- a free-standing (100) film of 6 cation layers cut from antipolar orthorhombic (Pbca) Hf0.5Zr0.5O2, indexed on a 10.0 × 5.2 × 5.1 Å cell, Hf and Zr in alternate planes, at -1.5% biaxial strain, bare: LDA on r2SCAN+rVV10 geometries (remark: not checked against measurements; it may have no barrier to the lower form; only metastable) surface energy (mean of both faces, relative to the equally strained crystal) 2.22 J/m², energy relative to the bulk monoclinic (P21/c) phase without strain 619.3 meV per cation, magnitude of the difference between its faces' vacuum levels 0.39 eV